According to r²SCAN+rVV10, the reaction PH2C(CH3)3(g) → PHC(CH3)3* + H* (dissociative adsorption) at two neighbouring rebonded atoms at a step's foot (bare Si and bare Si) on Si(001)-(2×1):H surface with SB steps of the rebonded type, bare only at the reaction site (A = 4.73 nm² per surface cell) has a zero-point correction to the activation barrier (from the adsorbed state) of -0.11 eV, a zero-point correction to the transition-state energy (relative to the separated reactants) of -0.08 eV, a zero-point correction to the adsorption energy before reaction of 0.04 eV and a zero-point correction to the reaction energy (from the separated reactants to the product) of 0.00 eV.
According to r²SCAN+rVV10, the etch step (*O)3SiCl + HF(g) + H2O(g) → (*O)3SiF + HCl(g) + H2O(g) (HF replacing Cl, with H2O as the proton's relay) on α-cristobalite SiO2(101) with a surface Cl concentration of 4.9 × 10¹⁴ atoms/cm² (simulation cell of 1.63 nm²) has a zero-point correction to the activation barrier (from the adsorbed state) of 0.01 eV, a zero-point correction to the transition-state energy (relative to the separated reactants) of 0.16 eV, a zero-point correction to the co-adsorption energy of both molecules before reaction of 0.16 eV and a zero-point correction to the reaction energy (from the separated reactants to the separated products) of -0.03 eV.